formula & system & method & remark & result \\
\hline
OH-terminated anatase TiO$_2$(001) with 4.7 terminal OH groups per nm² & reaction O-Ti(OiPr)3* + O3 → O-Ti(OiPr)2(OCMe2-OOOH)* (oxidant's insertion; following O-H* + Ti(OiPr)4 → O-Ti(OiPr)3* + iPrOH; the grafted Ti is bonded to one O and one OH of the surface), lateral cell area of 1.28 nm² & r2SCAN+rVV10 & - & interatomic distance of the newly created C-O bond in the reaction product 1.43 angstrom; interatomic distance of the newly created H-O bond in the reaction product 0.99 angstrom \\
single As-for-Si substitution 4.6 Å deep in the Si/Ti-terminated C54-TiSi$_2$(131) slab & lattice parameters a < b < c & rev-vdW-DF2 & this method missed its lab check on pure metals & E$_{form}$(As_Si) with respect to AsH$_3$(g) − 3/2 H$_2$(g) and solid Si -0.87 eV \\